{"formula": "Cd5STe4", "sg": "Imm2", "xc": "PBEsol", "energy of formation [eV/atom]": -0.42}
{"formula": "ZrTa2C2", "sg": "Immm", "xc": "r²SCAN+D3(BJ)", "energy of formation [eV/atom]": -0.82}
{"formula": "Ba2LaO3F", "sg": "P4/nmm", "xc": "AM05", "remark": "doubtful: it includes the strain energy of another functional's geometry", "energy of formation [eV/atom]": -3.16}
{"formula": "TaNbMo2C2", "sg": "P3m1", "xc": "HSE06", "remark": "doubtful: it includes the strain energy of another functional's geometry", "energy of formation [eV/atom]": -0.44}
{"formula": "Al6P2AsSb3", "sg": "P3m1", "xc": "HSE06", "energy of formation [eV/atom]": -0.42}
{"formula": "CaRu2GeP", "sg": "I4mm", "xc": "LDA", "energy of formation [eV/atom]": -0.79}
{"formula": "InGa5P3As3", "sg": "P3m1", "xc": "r2SCAN", "energy of formation [eV/atom]": -0.43}
{"formula": "SrAg2Ga", "sg": "R-3m", "xc": "r2SCAN", "energy of formation [eV/atom]": -0.27}
{"formula": "Ti4Cr4C3N", "sg": "I4mm", "xc": "r2SCAN", "energy of formation [eV/atom]": -0.75}
{"formula": "HfPd2Al", "sg": "P63/mmc", "xc": "PBEsol", "energy of formation [eV/atom]": -0.84}
{"formula": "BiAlPAs", "sg": "R3m", "xc": "MS-PBEl", "energy of formation [eV/atom]": -0.06}
{"formula": "Ti3MoSi2Ge2", "sg": "Pmm2", "xc": "PET-OMAD-S (machine-learned potential)", "energy of formation [eV/atom]": -0.45}
{"formula": "AlPt2In", "sg": "Cmcm", "xc": "HSE06", "energy of formation [eV/atom]": -0.84}
{"formula": "Ta2CSi", "sg": "Pmn21", "xc": "vdW-DF3-opt2", "energy of formation [eV/atom]": -0.39}
{"formula": "Ga5P4Sb", "sg": "Imm2", "xc": "HSE06", "energy of formation [eV/atom]": -0.43}
{"formula": "Al2Ga3P4Sb", "sg": "R3m", "xc": "r2SCAN", "energy of formation [eV/atom]": -0.50}
{"formula": "FeGeO3", "sg": "Pmma", "xc": "rVV10", "energy of formation [eV/atom]": -1.40}
{"formula": "HgCdSe2", "sg": "P3m1", "xc": "PBEsol", "energy of formation [eV/atom]": -0.38}
{"formula": "MgCoB", "sg": "P4/nmm", "xc": "SCAN", "remark": "doubtful: it includes the strain energy of another functional's geometry", "energy of formation [eV/atom]": -0.18}
{"formula": "Cs2MgI2Cl2", "sg": "I4/mmm", "xc": "r²SCAN+D3(BJ)", "energy of formation [eV/atom]": -2.08}
{"formula": "Cu3Y3SeS5", "sg": "P31m", "xc": "SOGGA", "energy of formation [eV/atom]": -1.07}
{"formula": "GeC", "sg": "Ama2", "xc": "rSCAN", "remark": "doubtful: it includes the strain energy of another functional's geometry", "energy of formation [eV/atom]": 0.87}
{"formula": "TaMoCN", "sg": "Imm2", "xc": "LDA", "energy of formation [eV/atom]": -1.00}
{"formula": "MgZn2Se3", "sg": "P3m1", "xc": "LDA", "energy of formation [eV/atom]": -0.83}
{"formula": "AgSi2P3", "sg": "Imm2", "xc": "r2SCAN", "energy of formation [eV/atom]": -0.16}
{"formula": "RbNaTiO3", "sg": "Cmcm", "xc": "r2SCAN", "energy of formation [eV/atom]": -2.67}
{"formula": "AuGaTe2", "sg": "P1", "xc": "PBEsol", "energy of formation [eV/atom]": -0.15}
{"formula": "A15 Mo3Sn", "sg": "Pm-3n", "xc": "N12", "energy of formation [eV/atom]": -0.06}
{"formula": "In4Ga2P3Sb3", "sg": "Pmm2", "xc": "r2SCAN", "energy of formation [eV/atom]": -0.26}
{"formula": "Pt2SiGe3", "sg": "Pn-3m", "xc": "PBEsol", "energy of formation [eV/atom]": -0.37}
{"formula": "Pb3Zn3Se5Te", "sg": "P3m1", "xc": "LDA", "energy of formation [eV/atom]": -0.37}
{"formula": "Ba2SrRuS6", "sg": "R-3", "xc": "MACE-MPA-0 (machine-learned potential)", "remark": "not the ground state", "energy of formation [eV/atom]": -1.12}